Simulation summary

Task: estimate the DFT (r2SCAN) result for Ce3Al [P63/mmc] (remark: the magnetic order is undecided).
Answer: magnetic moment 0.00 μB per atom

Q: What does r2SCAN+rVV10 give for HgCd3Te4 [I-42m]?
A: The magnetic moment is 0.00 μB per atom.

Task: estimate the r2SCAN+rVV10 result for Rb3Ag3Bi2 [R-3m].
Answer: magnetic moment 0.00 μB per atom

Task: estimate the DFT (r2SCAN) result for Zr2S3 [C2/m].
Answer: magnetic moment 0.00 μB per atom

Q: What does DFT (r2SCAN) give for layered perovskite Sr2Nb2O7 [Cmc2_1]?
A: The magnetic moment is 0.00 μB per atom.

Q: What does DFT (r2SCAN) give for Mo?
A: The magnetic moment is 0.00 μB per atom.

Task: estimate the DFT (r2SCAN) result for MoZn7 [Fm-3m].
Answer: magnetic moment 0.00 μB per atom

Task: estimate the r2SCAN+rVV10 result for SbS2 [P21].
Answer: magnetic moment 0.00 μB per atom

Q: What does DFT (r2SCAN) give for chalcopyrite LiAlTe2?
A: The magnetic moment is 0.00 μB per atom.

Task: estimate the DFT (r2SCAN) result for MgPuO4 [Cmmm].
Answer: magnetic moment 0.00 μB per atom

Q: What does DFT (r2SCAN) give for Sr2CaTi3O9 [P4/mmm]?
A: The magnetic moment is 0.00 μB per atom.

Task: estimate the r2SCAN+rVV10 result for La2Te5 [Cmcm].
Answer: magnetic moment 0.00 μB per atom

Task: estimate the DFT (r2SCAN) result for Ta5Ru6Cu [Immm].
Answer: magnetic moment 0.00 μB per atom

Q: What does r2SCAN+rVV10 give for Ca5Sb3 [P6_3/mcm] (remark: the magnetic order is undecided)?
A: The magnetic moment is 0.12 μB per atom.

Task: estimate the DFT (r2SCAN) result for LaTh2Si6 [I4_1/amd].
Answer: magnetic moment 0.00 μB per atom

Q: What does DFT (r2SCAN) give for chalcopyrite BeSnN2?
A: The magnetic moment is 0.00 μB per atom.